compound	system	theory	remark	result
Si0.5Ge0.5(100)-(2×1) slab whose dimer atoms each carry one H	C atom (in C5H3F6O2; bonded to H and 2 C) of reacted hexafluoroacetylacetone (enol) (turned into C5H3F6O2 (with H from the slab, on Si)), 0.82 nm⁻² coverage	r2SCAN ΔSCF on r2SCAN+rVV10 geometries	not checked against measurements; one random arrangement of the alloy; other products may be lower	core-level C 1s binding-energy shift (relative to C bonded to H and 2 C in gaseous Hhfac) -2.31 eV; initial-state part of the C 1s shift (relative to C bonded to H and 2 C in gaseous Hhfac) -0.92 eV; final-state (screening) part of the C 1s shift (relative to C bonded to H and 2 C in gaseous Hhfac) -1.39 eV
the gas-phase reaction HN(CH3)2 + cyclo[OSiH2OSiH2] → CH3N(CH3)SiH2OSiH2OH	second reactant: a molecular model of a siloxane ring of two Si; surface modeled: silica	ωB97X-D3(BJ)	-	activation entropy at 298 K and 1 bar (from separated reactants, singlet path) -162.7 J/(mol K); zero-point contribution to the activation enthalpy (from separated reactants, singlet path) 6.1 kJ/mol
amorphous phase of In-Ga-Zn-O with 1:3:6 cation stoichiometry	H atom (of a hydroxyl; nearest O at 0.969 and 2.54 Å; its O has Ga at 1.99 Å (which has 4 O), Zn at 2.03 Å (4 O), Zn at 2.15 Å (4 O)) at interstitial H (charge +1; as a hydroxyl; nearest metals Ga at 2.4 Å, Zn at 2.4 Å, Zn at 2.6 Å, Ga at 3.2 Å and Zn at 3.4 Å)	LAK on r2SCAN geometries	such values missed their lab check, which had only other elements; a learned potential made the glass	quadrupole coupling C_Q of ²H 0.293 MHz; field-gradient asymmetry η 0.03
non-crystalline In-Zn oxide of metal composition In:Zn = 1:1	O atom (bonded to 2 In and 2 Zn; 2.80 Å from the defect) at interstitial H (charge +1; as a hydroxyl; nearest metals Zn at 2.2 Å, Zn at 2.3 Å, In at 2.4 Å, Zn at 2.8 Å and In at 2.9 Å)	r²SCAN	such values missed their lab check; a learned potential made the glass	quadrupole coupling C_Q of ¹⁷O 3.42 MHz; field-gradient asymmetry η 0.53
polar dissociation of an isolated CH2=CF molecule to C2HF⁺ and H⁻ by electron impact	parent molecule: 1-fluorovinyl radical	B2GP-PLYP-D3(BJ)//ωB97X-D3(BJ)	not checked against measurements	thermochemical threshold energy at 0 K 12.69 eV
an isolated pair of neutral As and Ba atoms	lowest electronic state found, relative to the separate atoms	scalar-relativistic PBE0	not checked against measurements	interaction energy (0.7 Å apart) 885.3 eV; interaction energy (0.8 Å apart) 535.8 eV; interaction energy (0.9 Å apart) 334.7 eV; interaction energy (1 Å apart) 218.4 eV; interaction energy (1.1 Å apart) 147.0 eV; interaction energy (1.2 Å apart) 100.2 eV
gas-phase dissociative electron attachment e⁻ + AlMe2(NiPr2) → AlMe(NiPr2)⁻ + CH3	-	B2GP-PLYP-D3(BJ)//ωB97X-D3(BJ)	not checked against measurements	thermochemical threshold energy at 0 K 2.59 eV
gas-phase reaction Hf(NHEt)(NMe2)3 → Hf(NMe2)3 + NHEt	-	a collision-limit estimate on PBE0-D3(BJ)	not checked against measurements	log10 of an upper bound on the high-pressure rate constant in s⁻¹ (200 °C) -24.8; log10 of an upper bound on the high-pressure rate constant in s⁻¹ (300 °C) -17.1; log10 of an upper bound on the high-pressure rate constant in s⁻¹ (400 °C) -11.6
single Mo_Rh defect on a site 4.5 Å under the stepped (211) surface of Rh	-	r2SCAN+rVV10 on rescaled rev-vdW-DF2 geometries	the same calculation in rev-vdW-DF2 missed its lab check on pure metals; the slab may have a lower magnetic state	substitution energy (Mo taken from solid Mo, Rh returned to solid Rh) -0.84 eV
OSG network (SiCOH) of composition Si27C18O45H54 with 1.5 silicon atoms per CH3 group	one Ne atom, min.-energy site, 1 cell, d(center–nearest atom) = 3.18 Å in pristine glass, min. contact d(Ne···H) = 3.13 Å	rev-vdW-DF2 on r2SCAN+rVV10 geometries	not checked against measurements; the glass is a bond-switching model	solution energy (from the free gas, negative if bound) -0.11 eV
4H-silicon carbide	pair made of Si-site P and a vacancy on the Si sublattice, S = 1 defect in 4H, Q = -1, occupying Si_h and Si_k, ~Cs symmetry	HSE06	such values missed their lab check; not corrected for spin contamination	zero-field splitting D (spin-spin part only) 1919 MHz; size of the zero-field splitting E (spin-spin part only) 334 MHz
non-crystalline In-Zn oxide of metal composition In:Zn = 2:1	O atom (bonded to 2 In and 2 Zn at 1.94 to 2.33 Å), melt-quench model no. 1, without defects	r2SCAN with semicore states	such values missed their lab check; a learned potential made the glass	quadrupole coupling C_Q of ¹⁷O 2.51 MHz
gas-phase reaction Sn(dmamp)2 + HF → SnF(dmamp) + Hdmamp	dmamp: 1-dimethylamino-2-methyl-2-propoxo	transition-state theory on r2SCAN-D4//PBE0-D3(BJ)	not checked against measurements; the saddle lies below the separated products; the reactants first form a complex; the barrier from the reactants' complex may be much higher	log10 of the rate per molecule in s⁻¹ under 100 Pa of the co-reactant (200 °C) 6.6; log10 of the rate per molecule in s⁻¹ under 100 Pa of the co-reactant (300 °C) 5.8; log10 of the rate per molecule in s⁻¹ under 100 Pa of the co-reactant (400 °C) 5.3
H2SO4-assisted hydrolysis of the Si–O bond in the SiO2 cluster model Si(OSiH3)2(OH)-OSiH3 in aqueous solution	3 additional explicit water molecules, 1 M preassociated etchant, associative pathway	ωB97M-V/SMD//B3LYP-D4	this method missed its lab check	electronic energy of the reactant complex relative to the separated reactants -38.4 kJ/mol; electronic energy of the first transition state relative to the separated reactants (Si-O forms) -4.8 kJ/mol; electronic energy of the first intermediate relative to the separated reactants (adduct) -8.7 kJ/mol; electronic energy of the second transition state relative to the separated reactants (H transfer) 4.0 kJ/mol; electronic energy of the second intermediate relative to the separated reactants (adduct) 0.1 kJ/mol; electronic energy of the third transition state relative to the separated reactants (Si-O breaks and H transfer) 9.5 kJ/mol
OH-terminated amorphous HfO2 (6.7 OH nm⁻²)	surface Hf atom (bonded to 7 O, and to O of the adsorbate; 2.5 Å below the adsorbate-free surface's top heavy atom) beside intact adsorbed Si(OEt)4, 0.84 nm⁻² coverage	PBEsol ΔSCF on r2SCAN+rVV10 geometries	its lab check passed, but had no case like this; one small patch, and a learned potential made the glass; its calibration, in a metal, may not carry over; a bond of the surface opens; less sure for a transition metal in a compound	core-level Hf 4f7/2 binding energy (from the vacuum level of the adsorbate-free surface, calibrated to one measured line) 20.69 eV
loss of one Br atom from adsorbed SiBr3CH3 to the surface, forming SiBr2CH3* and Br*, on Si-terminated WSi2(112) in the tetragonal phase	-	r2SCAN+rVV10//rev-vdW-DF2	the same calculation in rev-vdW-DF2 missed its lab check	activation barrier from the adsorbed reactant 0.62 eV; energy of the transition state relative to the gas-phase reactant 0.08 eV